Compound & Symmetry & Case & Functional & m$_e$* [m0] \\
\hline
GeSi4 & R3m & +1.5% biaxial strain in the (0001) plane, other dimensions held & GFN1-xTB (tight binding) & 0.36 \\